AgAs3Ca2Ni2O12 in C2/c
functional: r²SCAN+U
volume per atom: 12.4 Å^3/atom

germanium telluride in P6_3mc
functional: r²SCAN+rVV10
calculated band gap: 0.84 eV
expt.: GeTe (amorphous): optical gap = 0.7 eV (298 K, Tauc extrapolation, optical absorption)

In2O5Si in Pnnm
functional: r²SCAN
r2SCAN-BTE κ_l ∥ a at 300 K: 4.64 W/(m K)
r2SCAN lattice thermal conductivity κ_L in the b direction at 300 K from the phonon Boltzmann equation: 7.03 W/(m K)
lattice thermal conductivity along [001] at 300 K obtained by solving the BTE with r2SCAN force constants: 7.40 W/(m K)
phonon mean free path at 50% cumulative lattice thermal conductivity at 300 K (BTE, r2SCAN): 62.2 nm
average lattice thermal conductivity κ_L at 300 K without isotope scattering (Boltzmann transport equation, r2SCAN): 6.39 W/(m K)
four-phonon contribution to the total scattering rate of heat-carrying phonons at 300 K (BTE, r2SCAN): 7.2 %

GeSb4Se4 in P-3m1
functional: r²SCAN+D4, with independent particles
optical constant k of the film at 248 nm: 2.45
real part of the film's complex refractive index at 248 nm: 1.02

Ti2PoO6 in P-1
functional: HSE06
calculated band gap: 3.84 eV

Cd2GeP4Sn in I-4
functional: Boltzmann equation in r²SCAN
relative coherence contribution to the lattice thermal conductivity at 300 K (BTE, r2SCAN): 0.38 %
κ_L,max/κ_L,min at 300 K (r2SCAN, BTE): 1.08
smallest principal value of the lattice thermal conductivity tensor at 300 K from the Boltzmann transport equation with r²SCAN: 12.96 W/(m K)
r2SCAN Boltzmann-equation mean phonon linewidth relative to frequency at 300 K: 0.57 %
r2SCAN BTE lattice thermal conductivity at 300 K, averaged over x, y and z: 13.63 W/(m K)

Au3GdO6 in I4_1/a
functional: HSE06
remark: the magnetic order is undecided
largest local moment: 6.89 Bohr magnetons
J_s: 0.59 T
energetic preference for ferromagnetism over the lowest-lying alternative ordering: 0.0 meV per magnetic atom

Nb2Zr in Fd-3m
functional: r²SCAN+D4
shear modulus G: 25 GPa
Young's modulus: 71 GPa

RbKZn3Te4 in Ima2, (100) surface
functional: r²SCAN+rVV10
remark: may be polar
E_surf: 0.76 J/m²

BH2P in P3m1
functional: r²SCAN+rVV10
net magnetization: 0.00 μ_B/atom

Lu2O6W in P2/c, temperature: 300
functional: HSE06
HSE06 lattice thermal conductivity κ_lat in the c direction at 300 K from the phonon Boltzmann equation: 4.48 W/(m K)

bixbyite lanthana
functional: r²SCAN
shear modulus G: 43 GPa
Young's modulus: 114 GPa